bare ZrN(100), etch step *Zr + *NH2 + HCl(g) → *Zr-Cl + NH3(g) (HCl turning NH2 into NH3; once the site has reacted with 2 HCl), 1.36 nm² cell | r2SCAN+rVV10 (remark: the saddle covers only a later part of the step) | r(Zr-Cl) at the TS, bond formed: 2.79 Å | r(N-H) at the TS, bond formed: 1.97 Å | Cl-H separation at the saddle point (bond broken in the reaction): 1.33 Å | N-Zr interatomic distance at the saddle point, shorter of two bonds the reaction breaks: 2.34 Å | r‡(N-Zr), longer of two cleaved bonds: 2.38 Å | lower bound on the magnitude of the transition-state imaginary frequency: 60 cm-1